Calculated properties

Within ωB97M-V/SMD//B3LYP-D4, the TS of water-induced Zn–Te bond cleavage in Zn(OH)(H2O)2–TeH, a ZnTe cluster model, in aqueous solution (3 further explicit waters, in pure water, hydrolysis; at this point: Zn-Te breaks) (remark: the vibrations don't confirm a saddle) is found to have a Wiberg index of the scissile Zn–Te bond to the leaving group of 0.05, an intrinsic atomic orbital (IAO) charge on the Zn center of 1.54 e and an IAO partial charge of the leaving tellurium atom of -0.81 e.